{"formula": "monoclinic HfO2", "sg": "P21/c", "case": "W on Hf's site next to interstitial H, charge 0, C1 symmetry, local vibrational mode: the highest of 3, mainly a stretch of W-H", "xc": "PBEsol at r2SCAN's lattice", "harmonic vibrational wavenumber [1/cm]": 2043}
{"formula": "wurtzite aluminium nitride", "case": "Ge-H pair (Ge_Al–Hᵢ), charge +1, spin 1/2, about Cs symmetry, nucleus: Al with 4 N at 1.88 to 1.90 Å, 3.96 Å from the atom with the most spin", "xc": "hybrid DFT (HSE06)", "remark": "this charge is never the stable one; the isotropic part lacks core polarization", "²⁷Al principal hyperfine constant A_ii (smallest in magnitude) [MHz]": 25.4, "intermediate-magnitude principal value of the ²⁷Al hyperfine tensor [MHz]": 25.5, "aluminum-27 A-tensor principal value with the largest magnitude [MHz]": 33.9}
{"formula": "α-gallium mononitride", "case": "B-Cd pair (B_Ga–Cd_Ga), charge 0, spin 1/2, about C1 symmetry, nucleus: N with 1 B at 1.61 Å, 2 Ga at 2.03 to 2.04 Å and 1 Cd at 2.35 Å, with the most spin", "xc": "PBEsol on HSE06 geometries", "isotropic ¹⁴N hfcc [MHz]": 12.6, "axial part b of the ¹⁴N hyperfine interaction (A∥ = a_iso + 2b) [MHz]": 17.2, "e²Qq/h (¹⁴N) [MHz]": 1.60, "Voronoi spin population of the atom [electrons]": 0.363}
{"formula": "ScAl", "sg": "Pm-3m", "case": "Be migration by the vacancy mechanism, on Al's site, paired with a vacancy of Al", "xc": "RPBE on r2SCAN geometries", "remark": "not checked against measurements; the whole cell distorts, so it may depend on the cell's size; an upper bound; activation energies built on it missed their lab check", "activation energy for migration in three dimensions [eV]": 2.42, "energy of the highest solute–vacancy exchange transition state above the lowest-energy solute–vacancy pair [eV]": 2.26}
{"formula": "diffusion of P along the fcc Ir Σ5 (210)[001] symmetric tilt GB", "xc": "RPBE", "remark": "the same calculation in r2SCAN missed its lab check", "Q ∥ [001] (incl. any defect formation) [eV]": 1.55, "Q ∥ [12̄0] (incl. any defect formation) [eV]": 1.82, "activation energy in the easiest direction minus the bulk value [eV]": -0.51, "difference between grain-boundary and bulk activation energies plus segregation energy (lowest-barrier direction) [eV]": -2.47}
{"formula": "a-InGaZnO₄ cooled at a rate of 270 × 10¹² K/s", "case": "O vacancy holding one H (charge 0; as H on metal; the missing O was bonded to 2 In, 1 Ga and 1 Zn; nearest metals Ga at 1.8 Å, Zn at 2.0 Å, In at 2.3 Å, In at 3.6 Å and In at 3.7 Å)", "xc": "hybrid DFT (HSE06)", "remark": "not checked against measurements; a learned potential made the glass", "relative energy referenced to the average of the two adjacent charge states (if positive, not stable at any Fermi level) [eV]": 1.07}
{"formula": "reaction Ni(cyclo[CCHCHCHCH])(Cp)* → Ni(Cp)* + cyclo[CCHCHCHCH]* on Ni/Si-terminated NiSi(010) (axes b < a < c)", "xc": "optB88-vdW//rev-vdW-DF2", "remark": "the same calculation in rev-vdW-DF2 missed its lab check; an adsorbate's ring lies on the surface, and has nearly left its metal; the surface itself rearranges; the barrier may be far too high, as the path may not begin at the reactant's lowest pose", "forward activation barrier from the adsorbed reactant [eV]": 0.47}
{"formula": "reaction CH3* → CH2* + H* on Al-terminated γ-TiAl(110) precovered with 10.2 CH3 per nm²", "case": "lateral cell area: 1.37 nm²", "xc": "r2SCAN+rVV10//rev-vdW-DF2", "remark": "the same calculation in rev-vdW-DF2 missed its lab check on clean surfaces' barriers; the surface itself rearranges; the layer rearranges into a lower form than its reference; the layer has a lower arrangement that the search missed; counts from the reactant's rearranged layer; the top may be too high, as its layer is in a higher form than the reactant's; may include a further rebuilding of the surface; the slab's lower magnetic state isn't used", "forward activation barrier from the adsorbed reactant [eV]": 0.37, "activation barrier for the back reaction starting from separately adsorbed products [eV]": 1.63}
{"formula": "aqueous-phase reaction between H₂O₂ and AlCl₂(NH₂)(H₂O) forming AlCl₂(ONH₂)(H₂O) and H₂O", "case": "non-ionized species at 1 mol·L⁻¹ in pure water, solvent not modeled explicitly", "xc": "LC-ωPBE-D3(BJ)/SMD//B3LYP-D4", "remark": "checked against only a few measurements", "free-energy change ΔG from reactants to products at 25 °C [kJ/mol]": -95.6}
{"formula": "N,N'-dimethylacetamidinate detachment from adsorbed Al(Me-amd)(CH₃) on aluminum-terminated NiAl(100), leaving Al(CH₃)* and Me-amd*", "case": "Me-amd: N,N'-dimethylacetamidinate", "xc": "RPBE//rev-vdW-DF2", "remark": "this method puts whole depositions too far uphill", "reaction energy at infinite separation of the adsorbed species [eV]": -0.46}
{"formula": "aqueous [Hf(C2H2O3)(OH)4]²⁻", "case": "distorted octahedral, singlet, ligand bound by 1 alcohol O and 1 carboxyl O; ligand, in any protonation state: glycolate", "xc": "ωB97M-V/SMD//B3LYP-D4 with no outer waters", "IAO charge on Hf [e]": 1.63, "intrinsic atomic orbital charge on the glycolate ligand [e]": -1.33, "mean partial charge per coordinated hydroxide in the intrinsic atomic orbital basis [e]": -0.57, "IAO charge on the most positive H [e]": 0.381}
{"formula": "W_Cu substitutional defect at the Σ5(210)[001] STGB in fcc Cu", "case": "0.14 nm² of boundary per W atom, tensile test along the boundary normal at T = 0 K, in-plane lattice constants held fixed, 30-site bicrystal, shortest in-plane dimension 3.6 Å, boundary separation 12 Å, zero strain at the length of the solute-free bicrystal", "xc": "DFT (r2SCAN)", "maximally elongated Cu–Cu bond length, 0% strain [Å]": 2.55, "distance from the center of the largest void to the nearest nucleus at 0% strain [Å]": 2.0}
{"formula": "β-carborundum", "case": "F-on-C substitution (F_C), q = +2, spin S = 1/2", "xc": "hybrid DFT (HSE06)", "remark": "from a small supercell, whose images affect the defect strongly", "distance between F and its nearest Si neighbour [Å]": 1.83, "fluorine–silicon separation for the 2nd through 4th closest neighboring silicon atoms [Å]": 2.31}
{"formula": "HBr adsorbed on GaAs(110) with one OH on each top Ga and one H on each top As", "case": "coverage 0.74 per nm², reacted: split into Br (on Ga) and H (on O), 1 Br-H bond opened", "xc": "r2SCAN+rVV10", "remark": "not checked against measurements; the surface is metastable, as it has a lower form; other products may be lower", "reaction energy for chemisorption from the gas, with reaction at the surface (negative = exothermic) [eV]": -1.34}
{"formula": "beta-Si3N4", "sg": "P63/m", "case": "Hf on Si's site next to interstitial O, charge -2", "xc": "DFT (r2SCAN)", "remark": "such values missed their lab check", "average change in nitrogen 1s binding energy from its perfect-crystal value for 2 atoms 3.1 Å from the defect center (initial-state approximation) [eV]": -1.12, "defect-induced change in the 1s binding energy of one nitrogen atom 3.2 Å from the center of the defect (initial-state model, relative to the perfect crystal) [eV]": -1.63, "defect-induced change in the 2p binding energy of one silicon atom 3.4 Å from the center of the defect (initial-state model, relative to the perfect crystal) [eV]": -0.53, "defect-induced change in the 1s binding energy of one nitrogen atom 3.6 Å from the center of the defect (initial-state model, relative to the perfect crystal) [eV]": -1.03, "defect-induced change in the 1s binding energy of one nitrogen atom 5.2 Å from the center of the defect (initial-state model, relative to the perfect crystal) [eV]": -2.81, "defect-induced change in the 2p binding energy of one silicon atom 6.0 Å from the center of the defect (initial-state model, relative to the perfect crystal) [eV]": -1.56}
{"formula": "interstitial H in amorphous In-Ge-O with an In/Ge atomic ratio of 5/1", "case": "averaged over sites", "xc": "HSE06 (relaxed in HSE06)", "remark": "a learned potential made the glass; probably too shallow; leaves out levels buried in the valence band, so may be too shallow", "occupied KS level of H measured from the conduction-band minimum, q = -1 [eV]": -1.80}
{"formula": "amorphous In-Ga-Zn oxide (In:Ga:Zn = 1:2:1)", "case": "Ga atom (bonded to 4 O; 3.96 Å from the defect) at an O vacancy (charge 0; the missing O was bonded to 1 In, 1 Ga and 1 Zn; nearest metals Ga at 1.7 Å, Zn at 1.7 Å, In at 2.9 Å, Ga at 3.1 Å and Ga at 3.2 Å)", "xc": "HSE06 on r2SCAN geometries", "remark": "such values missed their lab check; a learned potential made the glass; includes a lasting rearrangement of the glass; the sign means little, as η is near 1", "C_Q (e²qQ/h) of ⁷¹Ga [MHz]": -10.7}
{"formula": "Zr-for-Si substitution at one site in the top plane of the Si-terminated MnP-type RhSi(011) surface", "case": "b < a < c setting", "xc": "rev-vdW-DF2", "height h of Zr above the top atoms of the bare surface [Å]": 0.59, "distance of Zr from the ideal lattice position [Å]": 0.60, "shortest Zr–Rh distance [Å]": 2.60, "shortest Zr–Si distance [Å]": 2.85, "Zr Bader charge [e]": 1.35, "max. host atom displacement [Å]": 0.17}
{"formula": "reconstructed α-cristobalite SiO₂(101) bearing NH₂, after adsorption of 1.2 HCl/nm²", "case": "A = 1.63 nm² per surface cell", "xc": "RPBE//r2SCAN+rVV10", "remark": "the surface is metastable, as it has a lower form", "ΔV_vac relative to the unmodified surface, referenced to the bulk-like potential in the slab interior [eV]": 1.08}
{"formula": "a-InGaZnO (In:Ga:Zn = 1:4:1)", "case": "O atom (bonded to 1 In, 1 Ga and 1 Zn at 1.87 to 2.07 Å), non-defective cell, melt-quench realization 6", "xc": "r2SCAN with semicore states", "remark": "such values missed their lab check; a learned potential made the glass", "¹⁷O quadrupolar coupling constant C_Q [MHz]": 3.61}
{"formula": "the aqueous cleavage of the Si-O bond of Si-OH at a bridgehead of the cage Si(OSiH2O)3SiH (a cluster model of SiO2) by water (helped by H3PO4)", "case": "3 further explicit waters, etchant at 1 mol/L, associative path", "xc": "ωB97M-V/C-PCM//B3LYP-D4", "remark": "this method missed its lab check; the change with temperature is unreliable", "log10(k_Eyring/s⁻¹) per bond at 80 °C with 1 mol/L etchant": -1.1, "log10(k_Eyring/s⁻¹) per bond at 160 °C with 1 mol/L etchant": -0.7}
{"formula": "hafnium zirconate", "sg": "Pc, #7", "case": "Mg-W pair (Mg_Hf–W_Hf), polar orthorhombic phase, Hf and Zr in alternate (001) planes, charge +1, spin 1/2, about C1 symmetry, nucleus: Hf with 7 O at 2.02 to 2.28 Å, 2.28 Å from the atom with the most spin", "xc": "r2SCAN on HSE06 geometries", "Voronoi spin population of the atom [electrons]": -0.012}
{"formula": "aqueous-phase Ge–Ge cleavage reaction of Ge(GeH₃)(OH)₂-GeH₃ (a cluster model for Ge) with HF", "case": "1 explicit waters beyond the reactants, c(etchant) = 1 mol/L, direct, no adduct", "xc": "ωB97M-V/C-PCM//B3LYP-D4", "remark": "this method missed its lab check; the change with temperature is unreliable; ωB97M-V's barriers for Ge and SiGe are far above those from measured etch rates", "log10(k_Eyring/s⁻¹) per bond at 80 °C with 1 mol/L etchant": -16.9}
{"formula": "gaseous Se(NEtMe)2", "case": "name: bis(ethylmethylamido)selenium", "xc": "binary-encounter-Bethe (BEB) theory on Hartree-Fock orbitals with an ωB97M-V threshold", "remark": "not checked against measurements", "total electron-impact ionization cross section at 50 eV [Å²]": 23.1, "total electron-impact ionization cross section at 70 eV [Å²]": 24.5, "total electron-impact ionization cross section at 100 eV [Å²]": 23.8, "total electron-impact ionization cross section at 200 eV [Å²]": 18.8, "total electron-impact ionization cross section at 500 eV [Å²]": 11.0, "total electron-impact ionization cross section at 1000 eV [Å²]": 6.62}
{"formula": "organosilicate glass (SiCOH) with one methyl group to three Si (modelled as Si30C10O55H30)", "case": "reaction Si-O + H2S → Si-SH + H-O of one molecule with one Si-O bond, at one 1.62 Å bond picked for a low transition state, with the attacked Si bonded to 4 O, and the leaving O to 2 Si at an angle of 122° to the bond", "xc": "transition-state theory on r2SCAN+rVV10", "remark": "not checked against measurements; the glass is a bond-switching model; no tunnelling or back reaction", "log₁₀ A (pre-exponential factor A in s⁻¹, with zero-point correction, 900 °C)": 11.3}
{"formula": "dissociation of Co(CO)₃(NO)* into Co(CO)₃* and NO* on the Co/Si-terminated CoSi(100) surface precovered with 13.7 Si atoms per nm²", "case": "lateral cell area: 1.17 nm²", "xc": "optB88-vdW//rev-vdW-DF2", "remark": "the same calculation in rev-vdW-DF2 missed its lab check on clean surfaces' barriers; the surface itself rearranges", "apparent activation energy relative to the gas-phase reactant [eV]": -1.61}
{"formula": "H-covered Si(001)-2×1", "case": "reaction GeH3SiH3(g) + H* → GeH3* + SiH4(g) (exchange with a surface group; the molecule's Ge atom gives one of its own H atoms to the leaving group, and takes the surface's) at a surface Ge atom next to Si, 2.36 nm² cell", "xc": "r2SCAN+rVV10", "zero-point vibrational energy (ZPVE) correction to the barrier from the adsorbed state [eV]": -0.07, "zero-point energy correction to the transition-state energy relative to the separated reactants [eV]": -0.04, "ZPE(adsorbed pre-reaction complex) − ZPE(separated reactants) [eV]": 0.03, "ZPE correction to the reaction energy from separated reactants to separated products [eV]": -0.01}
{"formula": "amorphous GaZnO_x (Ga/Zn = 2/1)", "case": "O atom (bonded to 3 Ga; 3.50 Å from the defect) at interstitial H (charge -1; as a hydroxyl; nearest metals Ga at 2.4 Å, Ga at 2.5 Å, Ga at 2.6 Å, Ga at 2.8 Å and Zn at 3.0 Å)", "xc": "LAK on r2SCAN geometries", "remark": "such values missed their lab check; a learned potential made the glass; metals trap two of the electrons; includes a lasting rearrangement of the glass", "¹⁷O quadrupolar coupling constant C_Q [MHz]": 4.83}
{"formula": "single interstitial Ir atom in a-La₂Hf₂O₇", "case": "defect charge -1, E_F at mid-gap, mean over cells (lowest-energy site in each)", "xc": "DD-PBE0 on r2SCAN geometries", "remark": "not checked against measurements; a learned potential made the glass", "solution energy relative to a free Ir atom [eV]": -3.01}
{"formula": "oxidation of the Ge-Si bond of Ge(OH)₃-SiH₃, a molecular model of SiGe, by CH₃C(O)OOH with HF in aqueous solution", "case": "3 additional explicit water molecules, 1 M preassociated etchant, stepwise oxidation", "xc": "PBE0-D3(BJ)/SMD//B3LYP-D4", "remark": "this method missed its lab check", "free energy of the Ge–Si bond-breaking transition state TS4 relative to the isolated reactants at 25 °C [kJ/mol]": 47.4, "Gibbs energy of the fourth intermediate relative to the separated reactants (with the bond broken and nothing in its place, 25 °C) [kJ/mol]": -9.8, "Gibbs energy of the fifth intermediate relative to the separated reactants (with the bond broken and nothing in its place, 25 °C) [kJ/mol]": -1.1, "Gibbs energy of the sixth intermediate relative to the separated reactants (with the bond broken and nothing in its place, 25 °C) [kJ/mol]": -0.9, "Gibbs energy of the seventh intermediate relative to the separated reactants (with the bond broken and nothing in its place, 25 °C) [kJ/mol]": 10.5, "Gibbs energy of the eighth intermediate relative to the separated reactants (with the bond broken and nothing in its place, 25 °C) [kJ/mol]": 7.0}
{"formula": "bare a-Al₂O₃", "case": "surface O atom (bonded to 3 Al; 1.3 Å below the adsorbate-free surface's top heavy atom) beside intact adsorbed MeOH, θ = 0.90 nm⁻²", "xc": "HSE06 ΔSCF on r2SCAN+rVV10 geometries", "remark": "one small patch, and a learned potential made the glass; at best metastable, as a reacted form is lower", "BE(O 1s) relative to E_vac of the surface prior to adsorption (single-line experimental calibration) [eV]": 537.39, "ΔE_B(O 1s) relative to the substrate line [eV]": 0.56}
{"formula": "(110) facet of MgF₂", "case": "ligand transfer F* + Al(CH3)3 → CH3* + AlF(CH3)2, which hands CH3 to a top Mg atom (originally bonded to 5 F; already with 1 CH3 in place of as many F), A = 1.58 nm² per surface cell", "xc": "HSE06-D3(BJ)//r2SCAN+rVV10", "remark": "not checked against measurements; a state may be metastable", "energy of reaction from isolated reactants to desorbed products, with the surface in its most stable structure found [eV]": 1.48}